Simulation summary

formula & space group & system & theory & volume [Å³/atom] \\
\hline
SrMg$_{2}$Ag$_{3}$ & P6/mmm & - & MACE-MPA-0 (machine-learned potential) & 23.6 \\
ordered Mg$_{0.25}$Zn$_{0.75}$S$_{0.5}$Se$_{0.5}$ & Pm & - & HSE06 & 22.3 \\
BaRhAg2 & R-3m & - & r2SCAN & 25.3 \\
BaAl$_{2}$SiSe$_{6}$ & P1 & -1.2% biaxial strain parallel to (010) & HSE06 & 26.5 \\